Computed values

HSE06 gives Ti(Hf)–O(i) in hafnium(IV) oxide (Pca2_1) a binding energy Eb (EF = Ev + Eg/2, > 0 is attractive) of 0.21 eV and a binding energy Eb (neutral defects, > 0 is attractive) of 0.36 eV.